Simulation summary

Calculations on Sn2OFBr [Cmme] with HISS yield a calculated band gap of 2.8 eV.
With HSE06, we obtain for the Pd5Ni(10-10) surface [R32, No. 155] (6.7 Å film) a calculated band gap of 0.0 eV.
Calculations on BaSrSbCl [R3m] with rMS-RPBEl yield a calculated band gap of 1.3 eV.
Calculations on a sheet of Hf3TiS4Se4 [Cm] (2 layers) with rVV10 yield a calculated band gap of 0.3 eV.
Calculations on the (11-20) surface of Ni2CuAl2 [R3m] (9.3 Å film) with HSE03 yield a calculated band gap of 0.0 eV.
With PBEsol, we obtain for the (010) surface of In3BAs2Sb2 [Cm] (10.5 Å film) a calculated band gap of 0.6 eV.
With r2SCAN, we obtain for the WMo(100) surface [P4/nmm, No. 129] (4.4 Å film) a calculated band gap of 0.0 eV.
With AM05, we obtain for Zr3TiGe2 [Fmm2, No. 42] a calculated band gap of 0.0 eV.
With HSE06, we obtain for the Nb8Au(100) surface [I4/mmm, No. 139] (19.3 Å film) a calculated band gap of 0.0 eV.
With HSE06, we obtain for the Y4CS3(100) surface [I4/mmm, No. 139] (8.1 Å film) a calculated band gap of 0.0 eV.
Calculations on the CaHSBr(11-20) surface [P63mc, No. 186] (10.8 Å film) with HSE06 yield a calculated band gap of 5.1 eV.
Calculations on Al4PSb3 [Cm, No. 8] with LDA yield a calculated band gap of 0.3 eV.
With HSE06, we obtain for the Ti2NiZn5(100) surface [I4/mmm, No. 139] (3.8 Å film) a calculated band gap of 0.0 eV.
Calculations on a film, in (100) orientation, of Co3Pt4Ni2 (about 8 Å thick (on the ordered crystal's own axes)) with HSE06 yield a calculated band gap of 0.0 eV.
Calculations on the Sc2ZnN(001) surface [Cmcm, No. 63] (13.3 Å film) with HSE12s yield a calculated band gap of 0.0 eV.
With HSE06, we obtain for TaNi5 [C2/m, No. 12] a calculated band gap of 0.0 eV.
Calculations on a nanosheet of GeSbTe [Pnna, No. 52] (1 layer) with HISS yield a calculated band gap of 2.1 eV.
With HSE06, we obtain for the SrCu3Ge2(100) surface [C2/m, No. 12] (21.3 Å film) a calculated band gap of 0.0 eV.
With HSE06, we obtain for a (110)-oriented surface of disilicon carbide (Si2C) [I41/amd, No. 141] (4.6 Å film) a calculated band gap of 0.5 eV.
Calculations on Ag4Zn4Al3GaTe12 [P1] with TM yield a calculated band gap of 0.7 eV.
With r2SCAN, we obtain for the (110) surface of MgRhNiIn [F-43m] (4.4 Å film) a calculated band gap of 0.0 eV.
Calculations on Pb3GeTe12 [I4/mmm, No. 139] with PBEsol yield a calculated band gap of 0.0 eV.
With HSE06, we obtain for the Pd8In(110) surface [I4/mmm, No. 139] (17.6 Å film) a calculated band gap of 0.0 eV.
Calculations on the ilmenite-type sodium manganese trichloride(10-11) surface (21.6 Å film) with PBEsol yield a calculated band gap of 1.8 eV.
Calculations on Ba2PbSc4O9 [R-3m] with PBEsol yield a calculated band gap of 3.0 eV.
With LDA, we obtain for Ba3Cu2Si4 [C2/m, No. 12] a calculated band gap of 0.0 eV.
Calculations on the ScHfAu4(110) surface [P4/mmm, No. 123] (7.5 Å film) with HSE06 yield a calculated band gap of 0.0 eV.
With HSE06, we obtain for the ScMo5(010) surface [Cmmm, No. 65] (9.6 Å film) a calculated band gap of 0.0 eV.
With HSE06, we obtain for the (100) surface of K5HBr4 [I4/mmm] (9.2 Å film) a calculated band gap of 3.8 eV.
With HSE06, we obtain for the Mg3Y3Cu2Ga(10-10) surface [P-62m, No. 189] (6.4 Å film) a calculated band gap of 0.0 eV.
With HSE06, we obtain for a (001)-oriented surface of silver(I) nitrate (AgNO3) [P21212, No. 18] (15.3 Å film) a calculated band gap of 4.0 eV.
Calculations on the (110) surface of TiTaWAl [F-43m] (4.5 Å film) with r2SCAN+SOC yield a calculated band gap of 0.0 eV.